Cl-terminated Si(001)-(2×1), neutral N atom on Si's site, A = 2.36 nm² per surface cell
functional: RPBE//r²SCAN+rVV10
remark: r2SCAN+rVV10 missed its lab check; includes a rearrangement of the surface
segregation energy from the ninth to the third atomic layer (between the dimer rows), negative if favourable: 0.18 eV
E_seg(9→3), site below a dimer row, negative = favourable: -0.45 eV
E_seg, 9th → 4th layer, between dimer rows (negative if favorable): 0.14 eV
energy change on moving the atom from the ninth to the fourth layer, beneath a dimer row: -0.27 eV
ΔE_seg (L9 → L6), <0 favourable: 0.01 eV

clean Si(001)-2×1 with its top two layers of Ge, neutral In atom on Si's site, A = 2.36 nm² per surface cell
functional: r²SCAN+rVV10
remark: this method missed its lab check
segregation energy from the ninth to the third atomic layer (between the dimer rows), negative if favourable: -0.71 eV
E_seg, 9th → 4th layer, between dimer rows (negative if favorable): -0.43 eV
ΔE_seg (L9 → L6), <0 favourable: -0.11 eV